Computed values

Task: estimate the ωB97M-V//ωB97X-D3(BJ) result for gaseous RhMeF (name: fluoro(methyl)rhodium).
Answer: change in the cation's energy on relaxing from the neutral's geometry -0.14 eV and change in the anion's energy on relaxing from the neutral's geometry -0.64 eV

Task: estimate the transition-state theory on PBE0-D3(BJ) result for the gas-phase reaction YCp3 + H2O → YCp2(OH) + CpH (remark: not checked against measurements; the saddle lies below the separated products; the barrier from the reactants' complex may be much higher).
Answer: log10 of the rate per molecule in s⁻¹ under 100 Pa of the co-reactant (200 °C) 2.3, log10 of the rate per molecule in s⁻¹ under 100 Pa of the co-reactant (300 °C) 2.4 and log10 of the rate per molecule in s⁻¹ under 100 Pa of the co-reactant (400 °C) 2.5